Calculated properties

In4Ga3P6Sb (space group R3m) was studied in PET-OMat-S (machine-learned potential), where its elastic stiffness coefficient c44 equals 29.39 GPa, its VRH Poisson's ratio equals 0.265, its empirically estimated Vickers hardness equals 4.929 GPa, its longitudinal wave velocity of the polycrystalline aggregate equals 4.725 km s⁻¹, its S-wave velocity of the polycrystalline material equals 2.672 km s⁻¹ and its Debye characteristic temperature from elastic data equals 301.3 K.
Within EAM (force field), Co4Ag3 (space group I4/mmm) is found to have an elastic stiffness coefficient c44 of 72.55 GPa, a VRH Poisson's ratio of 0.349, a longitudinal wave velocity of the polycrystalline aggregate of 4.639 km s⁻¹, a S-wave velocity of the polycrystalline material of 2.233 km s⁻¹ and a Debye characteristic temperature from elastic data of 311.3 K.
Ti5Co4Ag (space group P4/mmm) was studied in EAM (force field) (remark: doubtful: it relaxed to a cell whose proportions differ from the given one's by over 8%), where its elastic stiffness coefficient c44 equals 79.08 GPa, its VRH Poisson's ratio equals 0.360, its longitudinal wave velocity of the polycrystalline aggregate equals 5.291 km s⁻¹, its S-wave velocity of the polycrystalline material equals 2.473 km s⁻¹ and its Debye characteristic temperature from elastic data equals 336.8 K.
ordered Cd0.25Zn0.75S0.75Se0.25 (space group P3m1) was studied in PET-OMAD-S (machine-learned potential), where its elastic stiffness coefficient c44 equals 22.29 GPa, its VRH Poisson's ratio equals 0.324, its longitudinal wave velocity of the polycrystalline aggregate equals 4.650 km s⁻¹, its S-wave velocity of the polycrystalline material equals 2.375 km s⁻¹ and its Debye characteristic temperature from elastic data equals 286.1 K.
Within PET-OMat-S (machine-learned potential), HfCo4Ge3 (space group I4/mmm) is found to have an elastic stiffness coefficient c44 of 46.16 GPa, a VRH Poisson's ratio of 0.372, a longitudinal wave velocity of the polycrystalline aggregate of 4.724 km s⁻¹, a S-wave velocity of the polycrystalline material of 2.132 km s⁻¹ and a Debye characteristic temperature from elastic data of 304.3 K.
Ga2Al2BSb5 (space group R3m) was studied in PET-OMAD-S (machine-learned potential), where its elastic stiffness coefficient c44 equals 26.06 GPa, its VRH Poisson's ratio equals 0.275, its empirically estimated Vickers hardness equals 4.388 GPa, its longitudinal wave velocity of the polycrystalline aggregate equals 4.290 km s⁻¹, its S-wave velocity of the polycrystalline material equals 2.390 km s⁻¹ and its Debye characteristic temperature from elastic data equals 265.6 K.
Within PBEsol, CsAg2TlSe2 (space group P-3m1) is found to have an elastic stiffness coefficient c44 of 15.26 GPa, a VRH Poisson's ratio of 0.309, a longitudinal wave velocity of the polycrystalline aggregate of 2.878 km s⁻¹, a S-wave velocity of the polycrystalline material of 1.513 km s⁻¹ and a Debye characteristic temperature from elastic data of 166.2 K.
Pd3FePt4 (space group P4/mmm) was studied in PET-OMat-S (machine-learned potential), where its elastic stiffness coefficient c44 equals 67.58 GPa, its VRH Poisson's ratio equals 0.365, its longitudinal wave velocity of the polycrystalline aggregate equals 4.025 km s⁻¹, its S-wave velocity of the polycrystalline material equals 1.855 km s⁻¹ and its Debye characteristic temperature from elastic data equals 251.9 K.
Within PET-MAD-S 1.6 (machine-learned potential), CaAg2S2 (space group P-3m1) is found to have an elastic stiffness coefficient c44 of 23.12 GPa, a VRH Poisson's ratio of 0.342, a longitudinal wave velocity of the polycrystalline aggregate of 4.209 km s⁻¹, a S-wave velocity of the polycrystalline material of 2.063 km s⁻¹ and a Debye characteristic temperature from elastic data of 250.6 K.
BaCa2AlO4F (space group I4/mcm) was studied in SevenNet-0 (machine-learned potential), where its elastic stiffness coefficient c44 equals 52.80 GPa, its VRH Poisson's ratio equals 0.251, its longitudinal wave velocity of the polycrystalline aggregate equals 6.248 km s⁻¹, its S-wave velocity of the polycrystalline material equals 3.601 km s⁻¹ and its Debye characteristic temperature from elastic data equals 495.9 K.
VAg5Zn4 (space group P4/mmm) was studied in PET-OMat-S (machine-learned potential), where its elastic stiffness coefficient c44 equals 51.27 GPa, its VRH Poisson's ratio equals 0.363, its longitudinal wave velocity of the polycrystalline aggregate equals 3.689 km s⁻¹, its S-wave velocity of the polycrystalline material equals 1.713 km s⁻¹ and its Debye characteristic temperature from elastic data equals 226.9 K.
Within PET-OMAD-S (machine-learned potential), ordered AlSb0.8As0.2 (space group R-3m) is found to have an elastic stiffness coefficient c44 of 43.34 GPa, a VRH Poisson's ratio of 0.317, a longitudinal wave velocity of the polycrystalline aggregate of 4.404 km s⁻¹, a S-wave velocity of the polycrystalline material of 2.280 km s⁻¹ and a Debye characteristic temperature from elastic data of 271.5 K.
Within PBEsol, ordered Sn0.5Ge2.5N4 (space group F-43m) (fixed SnSi5N8 cell) is found to have an elastic stiffness coefficient c44 of 228.5 GPa, a VRH Poisson's ratio of 0.330, a longitudinal wave velocity of the polycrystalline aggregate of 8.950 km s⁻¹, a S-wave velocity of the polycrystalline material of 4.510 km s⁻¹ and a Debye characteristic temperature from elastic data of 721.8 K.
Rh4Co5 (space group I4/mmm) was studied in PET-OMat-S (machine-learned potential), where its elastic stiffness coefficient c44 equals 137.8 GPa, its VRH Poisson's ratio equals 0.160, its longitudinal wave velocity of the polycrystalline aggregate equals 4.732 km s⁻¹, its S-wave velocity of the polycrystalline material equals 3.012 km s⁻¹ and its Debye characteristic temperature from elastic data equals 425.7 K.
LiCaBN2 (space group I-4m2) was studied in PET-OMAD-S (machine-learned potential), where its elastic stiffness coefficient c44 equals 5.71 GPa, its VRH Poisson's ratio equals 0.402, its longitudinal wave velocity of the polycrystalline aggregate equals 6.609 km s⁻¹, its S-wave velocity of the polycrystalline material equals 2.674 km s⁻¹ and its Debye characteristic temperature from elastic data equals 358.4 K.
Ga2Al4P3Sb3 (space group P-4m2) (P-4m2-ordered, unlike-pair fraction 22%) was studied in PET-MAD-S 1.6 (machine-learned potential), where its elastic stiffness coefficient c44 equals 46.22 GPa, its VRH Poisson's ratio equals 0.259, its empirically estimated Vickers hardness equals 5.418 GPa, its longitudinal wave velocity of the polycrystalline aggregate equals 5.269 km s⁻¹, its S-wave velocity of the polycrystalline material equals 3.005 km s⁻¹ and its Debye characteristic temperature from elastic data equals 342.0 K.